Relaxed structures from a DFT study of Li on Al's site in InAl7N8 (Cm)

They can include metastable forms and reference structures, such as a clean host or a free molecule. Learned potentials proposed many of the starting structures, and made any amorphous part.

A periodic cell (Al27In4LiN32, charge +2, net moment 2 μB), relaxed in DD-RSH-CAM:
64
Lattice="-5.0701 6.3149 5.4776 5.0701 6.3149 -5.4776 -5.1002 6.3149 -5.4806" pbc="T T T"
Al -0.02 11.066 -8.178
Li -2.24 12.939 -7.513
N -0.749 9.494 -7.426
Al -2.624 15.808 -7.361
N -0.342 12.656 -7.276
Al -2.579 9.333 -7.15
N -3.218 11.77 -6.3
N 1.925 6.338 -5.491
In -5.05 6.36 -5.479
In 0.011 9.484 -5.462
N 2.1 9.512 -5.465
Al -5.093 15.81 -5.459
N -3.154 15.827 -5.464
Al -0.026 6.325 -5.438
N -3.182 9.299 -5.377
Al -5.138 9.436 -5.409
Al -2.51 7.809 -4.473
N -0.652 7.784 -4.48
Al 2.524 7.942 -4.495
Al -2.542 10.813 -4.501
N -5.729 10.943 -4.47
N -0.732 11.184 -4.485
N -5.699 14.344 -4.468
N -5.744 17.281 -4.465
N -5.773 7.992 -4.449
Al -2.464 14.565 -4.337
N 1.831 8.033 -2.791
N -3.187 11.057 -2.753
N -3.15 4.695 -2.733
Al -5.075 7.93 -2.72
N -3.171 7.946 -2.717
Al -0.003 7.913 -2.735
Al -5.106 11.048 -2.725
Al -0.026 11.092 -2.729
Al -5.115 14.245 -2.708
N -3.201 14.257 -2.696
Al -0.226 4.782 -2.638
N -0.813 6.379 -1.966
N -5.795 9.497 -1.961
N 1.717 4.85 -1.915
Al -2.487 9.456 -1.856
N -0.71 12.646 -1.947
Al -2.587 12.656 -1.88
N -0.606 3.143 -1.795
Al -2.514 3.191 -1.767
Al -2.735 6.346 -1.81
N -0.594 9.516 -1.801
Al -7.576 12.625 -1.828
N -5.657 12.645 -1.82
Al -5.083 6.318 0.024
In -0.161 6.326 -0.035
In -5.066 9.476 -0.03
N -2.963 9.475 -0.005
N -8.027 12.608 -0.001
N -3.113 6.345 0.09
Al -2.395 11.093 0.591
Al -2.533 4.744 0.985
N -5.784 7.788 1.005
Al -2.51 7.924 0.979
Al -7.584 11.095 0.956
N -5.677 11.153 1.042
N -3.181 4.801 2.765
Al -5.088 7.879 2.766
N -3.175 7.913 2.769

A periodic cell (Al27In4LiN32, charge +1, net moment 1 μB), relaxed in HSE06 with forces of up to 0.23 eV/Å left:
64
Lattice="-5.0701 6.3149 5.4776 5.0701 6.3149 -5.4776 -5.1002 6.3149 -5.4806" pbc="T T T"
Al -0.013 10.982 -8.219
N -0.736 9.468 -7.426
Al -2.606 9.404 -7.264
Li -2.605 12.626 -7.266
N -0.373 12.631 -7.265
N -2.988 6.318 -5.473
N 1.916 6.315 -5.452
In 0 9.478 -5.478
N 2.102 9.493 -5.479
In -5.027 12.633 -5.485
Al -0.046 6.316 -5.441
Al -5.123 9.486 -5.439
N -3.173 9.471 -5.444
N -2.944 12.634 -5.41
Al -0.023 12.632 -5.364
Al -5.122 15.776 -5.438
N -3.173 15.793 -5.444
Al 2.557 7.906 -4.601
N -0.69 7.79 -4.484
Al -2.563 7.892 -4.531
N -5.752 7.999 -4.469
N -5.746 10.957 -4.472
Al -2.539 11.061 -4.517
Al -2.538 14.205 -4.517
N -5.748 14.307 -4.47
N -5.751 17.263 -4.466
N -0.657 11.145 -4.446
N 1.789 4.527 -2.85
N 1.788 8.106 -2.85
N -3.176 4.724 -2.712
Al -0.122 4.738 -2.727
N -3.179 7.91 -2.711
Al -0.121 7.896 -2.728
Al -5.087 7.964 -2.742
Al -5.103 11.045 -2.727
N -3.193 11.028 -2.702
Al -0.024 11.069 -2.707
Al -5.102 14.218 -2.726
N -3.193 14.235 -2.704
N -0.706 6.317 -1.944
N -5.805 9.48 -1.947
N -0.722 12.63 -1.946
Al -2.513 3.149 -1.827
N -0.601 3.153 -1.802
Al -2.615 6.317 -1.802
Al -7.677 9.54 -1.787
Al -2.516 9.483 -1.824
N -0.604 9.481 -1.801
Al -7.582 12.631 -1.821
N -5.667 12.632 -1.812
Al -2.613 12.632 -1.843
N -3.145 6.316 0.047
In -5.071 9.471 0.001
N -2.968 9.455 0
In -10.154 12.629 -0.009
Al -2.511 11.041 0.875
Al -7.632 11.057 0.944
Al -2.522 4.743 0.961
N -5.727 7.805 1.032
Al -2.523 7.89 0.962
N -5.759 11.159 0.996
N -3.175 4.769 2.771
Al -5.094 7.878 2.772
N -3.176 7.862 2.771

A periodic cell (Al27In4LiN32, charge +1, net moment 1 μB), relaxed in DD-RSH-CAM with forces of up to 0.20 eV/Å left:
64
Lattice="-5.0701 6.3149 5.4776 5.0701 6.3149 -5.4776 -5.1002 6.3149 -5.4806" pbc="T T T"
Al -0.007 10.975 -8.225
N -0.735 9.471 -7.428
Al -2.604 9.393 -7.263
N -0.349 12.633 -7.267
Li -2.588 12.626 -7.228
N -2.99 6.318 -5.478
In -0.009 9.48 -5.476
N 2.097 9.491 -5.479
In -5.028 12.63 -5.482
Al -0.049 6.321 -5.44
N 1.916 6.315 -5.449
Al -5.127 9.489 -5.44
N -3.175 9.476 -5.446
N -2.951 12.634 -5.4
Al -0.017 12.631 -5.351
Al -5.121 15.776 -5.438
N -3.168 15.796 -5.441
Al 2.557 7.909 -4.606
N -0.696 7.791 -4.483
Al -2.563 7.892 -4.539
N -5.755 8.003 -4.468
N -5.753 10.951 -4.467
Al -2.543 11.071 -4.513
Al -2.541 14.196 -4.511
N -5.747 14.311 -4.469
N -5.751 17.261 -4.465
N -0.66 11.147 -4.444
N 1.788 4.517 -2.859
N 1.784 8.116 -2.857
N -3.177 4.724 -2.715
Al -0.129 4.735 -2.73
N -3.175 7.91 -2.715
Al -0.126 7.896 -2.733
Al -5.078 7.976 -2.75
Al -5.106 11.048 -2.727
N -3.198 11.025 -2.701
Al -0.028 11.067 -2.707
Al -5.102 14.22 -2.726
N -3.192 14.24 -2.695
N -0.7 6.318 -1.949
N -5.806 9.48 -1.949
N -0.726 12.627 -1.947
N -0.6 3.148 -1.805
Al -2.509 3.156 -1.822
Al -2.605 6.315 -1.808
Al -7.676 9.546 -1.786
Al -2.515 9.485 -1.825
N -0.606 9.478 -1.8
Al -7.583 12.63 -1.824
N -5.669 12.634 -1.811
Al -2.615 12.629 -1.843
N -3.143 6.316 0.041
N -2.968 9.449 -0.003
In -5.069 9.469 0.002
In -10.16 12.629 -0.008
Al -2.508 11.033 0.862
Al -7.627 11.065 0.945
Al -2.523 4.74 0.961
N -5.728 7.8 1.037
Al -2.518 7.89 0.961
N -5.758 11.162 0.993
N -3.178 4.768 2.771
Al -5.094 7.872 2.775
N -3.176 7.861 2.767
